1. trigonal ScInPbBr₆ [No. 149]: WC hole mass (harmonic mean over directions) 1.504 m_e, shear modulus (Hill average) 4.65 GPa, Young's modulus (Hill average) 13.04 GPa, elastic constant C44 7.48 GPa, transverse speed of sound in a polycrystal 1.001 km/s
2. tetragonal MoZrTi₂O₈ [No. 89], P = 4.5 GPa: PBEsol calculated band gap 0.00 eV